DD-PBE0 on HSE06 geometries gives the (Li_{Al}–Sc_{Al}) defect complex in 2H-aluminum nitride (charge -1, spin 1/2, about Cs symmetry, nucleus: Al with 4 N at 1.88 to 1.91 Å, 2.92 Å from the atom with the most spin) (remark: the isotropic part lacks core polarization) a ²⁷Al Fermi contact coupling A_iso of 7.54 MHz and a ²⁷Al anisotropic hyperfine constant b (A∥ = a + 2b) of 0.35 MHz.
PBEsol on HSE06 geometries predicts that the (Mg_{Al}–Mg_{Al}) defect complex in theta-alumina (charge 0, spin 1, on the Al site with 6 O at a mean 1.93 Å and the Al site with 6 O at a mean 1.93 Å, about Ci symmetry, nucleus: Al with 4 O at 1.73 to 1.82 Å, 1.82 Å from the atom with the most spin, mean of 2 alike) (remark: the isotropic part lacks core polarization) has a ²⁷Al Fermi contact coupling A_iso of -7.47 MHz and a ²⁷Al anisotropic hyperfine constant b (A∥ = a + 2b) of 0.38 MHz.